{"formula": "indium gallium zinc oxide (InGaZnO4)", "sg": "P2/m, no. 10", "case": "In vacancy complexed with a Ga antisite on the Zn site, Ga and Zn ordered in rows, charge -1, spin 1/2, on the In site with 6 O at a mean 2.19 Å, about Cs symmetry, nucleus: In with 6 O at 2.10 to 2.27 Å, 2.22 Å from the atom with the most spin, mean of 2 alike", "xc": "r2SCAN on HSE06 geometries", "¹¹⁵In nuclear quadrupole coupling constant [MHz]": 140, "net spin within the atom's Voronoi cell [electrons]": -0.006}
{"formula": "bixbyite In2O3", "sg": "Ia-3, no. 206", "case": "In vacancy, charge +1, spin 1, on the In site with 6 O at a mean 2.19 Å, about C1 symmetry, nucleus: In with 6 O at 2.11 to 2.23 Å, 2.18 Å from the atom with the most spin", "xc": "r2SCAN on HSE06 geometries", "remark": "a lower, rearranged state exists; the state is in doubt", "¹¹⁵In nuclear quadrupole coupling constant [MHz]": 157, "net spin within the atom's Voronoi cell [electrons]": -0.007}